First-principles data

compound, symmetry, case, method, remark, shortest distance from Cu to its first shell of neighbours [Å]
CuAlI3Br, Cm, at 1.5 GPa, PBE+D3(BJ), doubtful, 2.668